1. bare W(110), reaction [C6H12BO2]* + HfCl4 → Cl* + [C6H12BO2]HfCl3* at a full inhibitor layer of pinacolborane (bound by HBpin → BC6H12O2* + ½ H2; 2.7 per nm²), 1.48 nm² cell: r²SCAN+rVV10 (remark: not checked against measurements) ΔE, separated reactants → adsorbed products -1.32 eV
2. wz-CoO(0001) with 5.7 bridging OH nm⁻², as a model of the native oxide on cobalt, reaction Ru(tmm)(CO)3 → Ru(tmm)(CO)2* + CO (Ru(tmm)(CO)3 = tricarbonyl(trimethylenemethane)ruthenium) at a full inhibitor layer of aniline (bound by aniline + OH* → C6H6N* + H2O; 3.6 per nm²), less one molecule per cell,, 1.40 nm² supercell: rev-vdW-DF2//r²SCAN+rVV10 (remark: not checked against measurements; other bonds change too; this method nearly closes the oxide's gap) ΔE, separated reactants → adsorbed products 0.43 eV, reaction energy from the separated reactants to the separated products 0.87 eV
3. clean ruthenium (0001) surface, reaction HfCp2Me2 → C12H15Hf* + H* (by C-H scission; HfCp2Me2 = bis(cyclopentadienyl)dimethylhafnium) at a full inhibitor layer of bis(dimethylamino)dimethylsilane (bound by SiMe2(NMe2)2 → SiC6H17N2* + ½ H2; 1.9 per nm²), 1.57 nm² supercell: r²SCAN+rVV10 (remark: not checked against measurements; the inhibitors move aside, over an unknown barrier) ΔE, separated reactants → adsorbed products -0.16 eV
4. clean molybdenum (110) surface, reaction [C3H4F3S]* + MoO2Cl2 → Cl* + [C3H4F3S]MoO2Cl at a full inhibitor layer of CF3C2H4SH (bound by CF3C2H4SH → C3H4SF3* + ½ H2; 5.9 per nm²), 1.54 nm² supercell: optB88-vdW//r²SCAN+rVV10 (remark: not checked against measurements) reaction energy from the separated reactants to the separated products 0.98 eV